Within HSE06-D3(BJ) on r2SCAN+rVV10 geometries, bilayer ZrSe2 (antiparallel, AbC AcB stacking) (vertical pressure P_z = 1 GPa, site labels in bottom-up order, uppercase anions) (remark: not checked against measurements) is found to have an electrostatic potential difference (vacuum above minus vacuum below) of 64.3 mV.

a 6-layer stack of H-MoTe2 in AbA BcB AbA BcB AbA BcB stacking (sites lettered from the bottom, anions in capitals) was studied in HSE06-D3(BJ) on r2SCAN+rVV10 geometries (remark: not checked against measurements), where its electrostatic potential difference (vacuum above minus vacuum below) equals -51.4 mV and its P_2D (out of plane, positive upward) equals -0.455 pC/m.

Within HSE06-D3(BJ) on r2SCAN+rVV10 geometries, a parallel bilayer of SnS2 on GaSe in AbbA AbC stacking (stacking listed bottom to top, anions in uppercase, layers strained to a common in-plane lattice constant) (remark: not checked against measurements) is found to have an electrostatic potential difference (vacuum above minus vacuum below) of 0.8 mV.

an antiparallel bilayer of PtS2 on H-MoTe2 in AbA CbA stacking (stacking listed bottom to top, anions in uppercase, layers strained to a common in-plane lattice constant) was studied in rev-vdW-DF2 (remark: not checked against measurements), where its electrostatic potential difference (vacuum above minus vacuum below) equals -407.8 mV, its interlayer shear mode frequency in the rigid-layer approximation equals 17.9 1/cm and its out-of-plane rigid-layer mode frequency equals 24.0 1/cm.

α-In2Se3-structured bilayer Ga2S3 with cation coordination 4-6-6-4 and site sequence AbBcA BaCcB from bottom to top (stacking listed bottom to top, anions in uppercase) was studied in rev-vdW-DF2 (remark: not checked against measurements), where its electrostatic potential difference (vacuum above minus vacuum below) equals 35.1 mV, its interlayer shear mode frequency in the rigid-layer approximation equals 16.0 1/cm, its out-of-plane rigid-layer mode frequency equals 28.5 1/cm and its average electrostatic potential at the top-layer atoms relative to the bottom-layer atoms equals 32.5 mV.

Within HSE06-D3(BJ) on r2SCAN+rVV10 geometries, a 6-layer MoSe2 nanosheet in an AbA-BcB-CaC-AbA-BcB-CaC arrangement (stacking listed bottom to top, anions in uppercase) (remark: not checked against measurements) is found to have an electrostatic potential difference (vacuum above minus vacuum below) of -241.3 mV and a P_2D (out of plane, positive upward) of -2.137 pC/m.

Within rev-vdW-DF2, a bilayer of H-WSTe (Te-W-S from the bottom) on WSe2 midway between AbA BaB and AbA CbC stacking (stacking listed bottom to top, anions in uppercase, layers strained to a common in-plane lattice constant) (remark: not checked against measurements) is found to have an electrostatic potential difference (vacuum above minus vacuum below) of -1296.5 mV.

Within HSE06-D3(BJ) on r2SCAN+rVV10 geometries, a 5-layer stack of WSe2 in AbA BcB CaC AbA CaC stacking (stacking listed bottom to top, anions in uppercase) (remark: not checked against measurements) is found to have an electrostatic potential difference (vacuum above minus vacuum below) of -92.3 mV and a P_2D (out of plane, positive upward) of -0.817 pC/m.